Formula  Space group  Case  Theory  Remark  Defect concentration for a 10% reduction in lattice thermal conductivity at 300 K [cm^-3]  Defect concentration for a 50% reduction in lattice thermal conductivity at 300 K [cm^-3]
diamond-cubic germanium  Fd3̄m  substitutional Sb impurity (Sb_Ge), defects of charge +1, ignoring scattering from mobile carriers  r2SCAN + T-matrix and Boltzmann transport  this method missed its lab check on dopants that give free carriers  4.3e+19  9e+20